First-principles data

| Formula | System | Theory | Remark | Impurity segregation energy from substitutional solution in bulk iridium, energetically most favourable site (negative if bound) [eV] |
|---|---|---|---|---|
| Cu segregated at the Σ9 (114)[1-10] symmetric tilt grain boundary in fcc Ir | solute coverage of one atom per 1.25 nm² | GGA-PBEsol | the same calculation in r2SCAN missed its lab check | -0.49 |